First-principles data

trigonal FrLi3S2 (P-3m1), +2% isotropic strain within the (10-10) plane; DD-PBE0; calculated band gap: 4.92 eV